Simulation summary

According to r²SCAN, a (11-20)-oriented surface of magnesium vanadium nitride MgVN2 (#166) (4.3-Å-thick slab) has a nearest-neighbor distance averaged over all atoms of 1.953 angstrom, a distance between the top and bottom atomic planes of the slab of 2.979 angstrom and a minimum interatomic distance of 1.866 angstrom.
At the r²SCAN level, a (010)-oriented surface of ruthenium tin selenide RuSnSe (#14) (9.4-Å-thick slab) shows a nearest-neighbor distance averaged over all atoms of 2.459 angstrom, a distance between the top and bottom atomic planes of the slab of 8.281 angstrom and a minimum interatomic distance of 2.362 angstrom.
At the r²SCAN level, a (10-10)-oriented surface of intermetallic Zr2Pd4ZnAl (#164) (11.1-Å-thick slab) shows a nearest-neighbor distance averaged over all atoms of 2.582 angstrom, a distance between the top and bottom atomic planes of the slab of 9.767 angstrom and a minimum interatomic distance of 2.511 angstrom.
According to GGA-PBEsol, a (001)-oriented surface of Ge1 O6 Ti2 (#15) (10.1-Å-thick slab) has a nearest-neighbor distance averaged over all atoms of 1.731 angstrom, a distance between the top and bottom atomic planes of the slab of 10.40 angstrom and a minimum interatomic distance of 1.610 angstrom.
At the r²SCAN level, a (010)-oriented surface of intermetallic Zr2CoNi (#11) (8.0-Å-thick slab) shows a nearest-neighbor distance averaged over all atoms of 2.506 angstrom, a distance between the top and bottom atomic planes of the slab of 5.920 angstrom and a minimum interatomic distance of 2.464 angstrom.
According to HSE, a (100)-oriented surface of Al2 As2 In1 Sb1 (#119) (6.3-Å-thick slab) has a nearest-neighbor distance averaged over all atoms of 2.533 angstrom, a distance between the top and bottom atomic planes of the slab of 4.839 angstrom and a minimum interatomic distance of 2.446 angstrom.
According to r²SCAN, a (11-20)-oriented surface of Ca1 Se1 Te1 Y1 (#160) (8.4-Å-thick slab) has a nearest-neighbor distance averaged over all atoms of 2.885 angstrom, a distance between the top and bottom atomic planes of the slab of 6.867 angstrom and a minimum interatomic distance of 2.787 angstrom.
According to r²SCAN, a (110)-oriented surface of intermetallic HfPdCu (#107) (7.1-Å-thick slab) has a nearest-neighbor distance averaged over all atoms of 2.671 angstrom, a distance between the top and bottom atomic planes of the slab of 4.781 angstrom and a minimum interatomic distance of 2.631 angstrom.
At the GGA-PBEsol level, a slab cut parallel to the (001) plane of intermetallic Cu2Al (t_film ≈ 8 Å, surface ∥ parent {0001}_hex, In replacing the outermost Al) shows a nearest-neighbor distance averaged over all atoms of 2.555 angstrom, a thickness d from the bottommost to the topmost atom of 7.487 angstrom and a nearest-neighbour distance from a substitution site to the rest of the slab of 2.627 angstrom.
According to r²SCAN, a (10-10)-oriented surface of intermetallic Mg5Bi (#155) (9.6-Å-thick slab) has a nearest-neighbor distance averaged over all atoms of 3.047 angstrom, a distance between the top and bottom atomic planes of the slab of 8.105 angstrom and a minimum interatomic distance of 2.998 angstrom.
At the r²SCAN level, a (110)-oriented surface of intermetallic Mn2FePdNi2 (#99) (5.8-Å-thick slab) shows a nearest-neighbor distance averaged over all atoms of 2.463 angstrom, a distance between the top and bottom atomic planes of the slab of 4.220 angstrom and a minimum interatomic distance of 2.364 angstrom.
At the r²SCAN level, the (110) surface of Pb3SnSe3Te (P4mm) (6.3 Å film) shows a nearest-neighbor distance averaged over all atoms of 2.805 angstrom, a distance between the top and bottom atomic planes of the slab of 3.068 angstrom and a minimum interatomic distance of 2.779 angstrom.